Simulation summary

compound  space group  case  method  remark  result
(010) Hg2 Mg1 Te3 surface  Cc  MgHgTe2-terminated, with MgHgTe2 beneath, from the bulk band edges  r²SCAN+rVV10  -  electron affinity (EA) 4.75 eV
Ge2 K2 O7 Zr1  C2/c  N substitutional on O (NO), site 4e, (x, y, z) = (0, 0.14, 0.25), μ limit with the lowest defect E_form  r²SCAN with HSE06 band edges  further charges may be stable  midgap formation energy 2.14 eV